r2SCAN+rVV10 run on monoclinic GaSi3Sb (Cc) finished: formation enthalpy = 0.04 eV per atom
r2SCAN+rVV10 run on orthorhombic LaI2Br (Cmcm) finished: V/N = 46.4 Å³/atom
r²SCAN run on (110)-oriented orthorhombic BiAlTeO6 surface (Pna21) finished: E_surf = 0.93 J m⁻²
r²SCAN run on monoclinic La2AlRhO6 (P21/m) finished: shear modulus of elasticity = 82 GPa, Young's modulus (Y) = 215 GPa
r²SCAN run on LaOs4B4 (P42/n), (130) surface finished: E_surf = 2.30 J m⁻²
r²SCAN run on hexagonal BaO (baria) (P-6m2) finished: shear modulus of elasticity = 20 GPa, Young's modulus (Y) = 56 GPa; vs observed: BaO (rock salt, Fm-3m): shear modulus 36.7 GPa (280 K, adiabatic, Hill average of single-crystal constants, ultrasonic pulse)
r²SCAN run on HfZr2 (P6/mmm), (11-20) surface finished: E_surf = 1.96 J m⁻²
HSE06+D3 run on monoclinic Bi2In4S9 (P21/m) finished: calculated minimum direct energy gap = 2.62 eV, density = 5.76 g cm⁻³, energy relative to the most stable decomposition products = 0 meV atom⁻¹
r²SCAN run on C40 chromium disilicide (P6222) finished: density = 5.17 g cm⁻³, energy relative to the most stable decomposition products = 21 meV atom⁻¹, cohesive energy per atom = 4.52 eV per atom; vs observed: density 4.91 g/cm³ (C40)
r²SCAN run on orthorhombic Al2Si34C35O (Amm2) finished: total magnetic moment per atom = 0.00 Bohr magnetons per atom
r2SCAN+rVV10 run on hexagonal Tl2Sc7N6 (P63/mmc) finished: total magnetic moment per atom = 0.00 Bohr magnetons per atom
r²SCAN run on tetragonal MgSnAs2 (P-4m2) finished: total magnetic moment per atom = 0.00 Bohr magnetons per atom